Calculated properties

an isolated Ru atom adsorbed on Cu(111) covered by two pseudomorphic Zn overlayers was studied in r²SCAN+rVV10 (remark: the adatom is metastable, as it's lower once it enters or rearranges the surface; functionals disagree on its spin; the added element's arrangement is assumed), where its nearest-neighbor Zn distance at the lowest-energy site equals 2.30 Å, its adsorption height at the most stable site, measured from the clean surface's topmost atom equals 1.52 Å, its QTAIM (Bader) charge at the minimum-energy site equals -0.40 e and its Hirshfeld spin moment (absolute value) of the adsorbed atom at its global-minimum adsorption site equals 1.25 μ_B.